First-principles data

When NaAg2EuF8 in I422 is calculated with r2SCAN shifted to the HSE06 gap, the refractive index at 589 nm (across c) is 1.65 and the refractive index at 589 nm (along c) is 1.75.
We ran r2SCAN meta-GGA on Sr4Pt4Si in P42/n and found that its permittivity at 633 nm (ε1) is -2.2 and its permittivity at 633 nm (ε2) is 11.